Computed values

| Crystal | Space group | Method | Volume per atom [Å^3/atom] |
|---|---|---|---|
| Y6PdSe3S2 | C2/m, no. 12 | r²SCAN | 23 |